DFT results

Task: estimate the a learned potential, on slabs that it relaxed and DFT didn't result for orthorhombic ZnGaSnSb₃ (Imm2, #44).
Answer: area-weighted surface energy of the Wulff shape (MLIP-relaxed slabs, no DFT relaxation) 0.68 J/m², surface area share of the dominant form in the equilibrium morphology (slabs relaxed by ML potential, not DFT) 18 %, flatness of the equilibrium crystal shape from slabs relaxed with a machine-learning potential rather than DFT 1.078, Wulff shape elongation (MLIP-relaxed slabs, no DFT relaxation) 1 and sphericity of the equilibrium crystal shape from slabs relaxed with a machine-learning potential rather than DFT 0.98